First-principles data

## tetragonal Mg2SnSiN4 (space group I-4), aluminum at the silicon position, 1 in 4
PBE results
net spin moment of the cell: 0.928 μB
largest spin moment on one atom: 0.072 μB